Simulation summary

- Al₂Ge₂Se₃S (#42): hybrid DFT (HSE06) formation energy per atom -0.55 eV/atom
- In3BP3As (R3m): SOGGA formation energy per atom 0.12 eV/atom